DFT results

Calculations on monoclinic ordered In0.5Ga0.5S0.25Se0.75 in Pm, monoclinic (ε_biax = -3.6% in the (001) plane) with rev-vdW-DF2 yield a computed band gap of 1.15 eV.